Simulation summary

- LiSi2P3 (Cmc21), (010) surface: r2SCAN surface energy 0.67 J/m2
- (104)-oriented PdCu$_3$Au$_4$ surface (P4/mmm, #123): r2SCAN surface energy 1.16 J/m2
- Zr21S8 (I4/m), (210) surface: r2SCAN surface energy 1.63 J/m2
- (001)-oriented Ga$_2$SnGeSe$_6$ surface (Fdd2, #43): r²SCAN+rVV10 (remark: may be polar) surface energy 0.35 J/m2
- (001)-oriented Ag$_2$HgSiTe$_3$Se surface (Cm, #8): r²SCAN+rVV10 (remark: may be polar) surface energy 0.62 J/m2
- (010)-oriented HoMoB$_4$ surface (Pbam, #55): r2SCAN surface energy 2.87 J/m2
- beta-Si3N4 (P63/m), (10-10) surface: r2SCAN (remark: may be polar) surface energy 2.83 J/m2; vs measured: Si3N4 (phase not stated): mean surface energy = 1.8 J/m² (clean powder surface)
- (111)-oriented NaLa(CO$_3$)$_2$ surface (Pmc2$_1$, #26): r²SCAN+rVV10 surface energy 0.90 J/m2